{"compound": "ZrTiW2C3", "space_group": "Cm", "method": "PET-OMat-S (machine-learned potential)", "ΔH_f [eV per atom]": -0.51}